Ru replacing Si at the (101) twin boundary of C54-type TiSi2, 1.24 solute atoms per square nanometre, a-axis shortest, c-axis longest by RPBE (remark: not checked against measurements) → E_seg at the most stable site vs. the same site type in bulk TiSi2 (negative if bound) -0.95 eV
gaseous SbH(tBu)2⁺, doublet, cation of: bis(tert-butyl)hydridoantimony by ωB97X-D3(BJ) → Hirshfeld partial charge on antimony 0.56 e, q_Hirshfeld(terminal H on central Sb) 0.00 e, Hirshfeld charge on each tert-butyl ligand 0.22 e, Sb Hirshfeld spin population 0.70, Hirshfeld spin population on the terminal H atom bonded to the central Sb 0.03, Hirshfeld spin population on each tert-butyl ligand 0.14
a single Mg adatom on Ta(100) by r2SCAN+rVV10 (remark: this method missed its lab check on barriers) → lowest hopping diffusion barrier 0.506 eV
Al(CH2CHCH2)(C2H5)* dissociation to Al(C2H5)* + CH2CHCH2* on NiAl(100)-Al by rev-vdW-DF2 (remark: this method missed its lab check) → E_a from the adsorbed reactant 0.15 eV